Simulation summary

## ordered GeS0.5Se0.5 [P21/m, No. 11]
rev-vdW-DF2 results
heat of formation: -0.3 eV/atom